Simulation summary

formula	symmetry	method	result
CuMnS$_2$	R3m, #160	r2SCAN meta-GGA	V/N 18.9 A^3/atom
Ga$_6$Al	P4/nbm, #125	r2SCAN meta-GGA	400–700 nm absorption cross section per volume of a sphere in water in the small-particle limit 4.3 μm²/μm³; 700–1350 nm absorption cross section per volume of a sphere in water in the small-particle limit 1.5 μm²/μm³